DFT results

nickel monoxide, 2D sheet, +1.6% in-plane uniaxial strain perpendicular to the shortest lattice vector by CHGNet 0.3.0 (machine-learned potential) -> energy relative to the unstrained cell 1.204 meV/atom, uniaxial stress, positive in tension 0.626 N/m
copper gallium tungsten oxide CuGaW2O8 (P2, no. 3), -3.6% axial strain in the [001] direction by r²SCAN (remark: doubtful) -> energy relative to the unstrained cell 10.16 meV/atom
InAl2GaPAs3 (Pm, no. 6), +1.5% (001) biaxial strain, out-of-plane dimension fixed by PET-OMAD-S+D3(BJ) (machine-learned potential) -> energy relative to the unstrained cell 5.221 meV/atom, mean in-plane stress, positive in tension 2.373 GPa
tungsten ruthenium iridium oxide WRuIr2O8 (Pmmm, no. 47), -4.5% equibiaxial strain in (001) by PBE (remark: doubtful) -> energy relative to the unstrained cell 104.5 meV/atom
W2MoSi4Ge2 (C2, no. 5), -1.2% equibiaxial strain in (001) by PET-OMAD-S (machine-learned potential) -> energy relative to the unstrained cell 4.617 meV/atom, mean in-plane stress, positive in tension -4.599 GPa
Ti3Co3Si2Ge (P-6, no. 174), -1% equibiaxial strain in (0001) by CHGNet 0.3.0 (machine-learned potential) -> energy relative to the unstrained cell 1.268 meV/atom, mean in-plane stress, positive in tension -1.665 GPa
InGaO3 (R-3), -2% biaxial strain in the (0001) plane by SevenNet-l3i5+D3(BJ) (machine-learned potential) -> energy relative to the unstrained cell 10.47 meV/atom, mean in-plane stress, positive in tension -7.498 GPa
sinoite (disilicon dinitride oxide), -2% axial strain in the [100] direction by PET-OMat-S (machine-learned potential) -> energy relative to the unstrained cell 4.343 meV/atom, uniaxial stress, positive in tension -5.436 GPa
1T-titanium(IV) sulfide, +1% equibiaxial strain in (0001) by GFN1-xTB (tight binding) (remark: doubtful: it relaxed to a cell whose proportions differ from the given one's by over 8%) -> energy relative to the unstrained cell 1.399 meV/atom, mean in-plane stress, positive in tension 1.263 GPa
cubic zinc(II) sulfide, +2.4% equibiaxial strain in (001) by PET-OMAD-S (machine-learned potential) -> energy relative to the unstrained cell 5.955 meV/atom, mean in-plane stress, positive in tension 2.044 GPa
Na2MgGeO4 (C2/m, no. 12), -1.5% equibiaxial strain in (001) by PBEsol -> energy relative to the unstrained cell 4.099 meV/atom, mean in-plane stress, positive in tension -4.166 GPa
tantalum niobium selenide TaNbSe5 (Cm, no. 8), +1.5% axial strain in the [001] direction by MACE-MPA-0 (machine-learned potential) -> energy relative to the unstrained cell 0.299 meV/atom, uniaxial stress, positive in tension 0.190 GPa